First-principles data

Ta2CrCo (space group Fm-3m) was studied in r2SCAN, where its lowest zone-center optical phonon frequency (negative if imaginary) equals 161.5 cm⁻¹.
Ca3Cu2Zn2P4 (space group P-3m1) (-4.5% uniaxial strain along [0001]) was studied in WC, where its lowest zone-center optical phonon frequency (negative if imaginary) equals 76.99 cm⁻¹.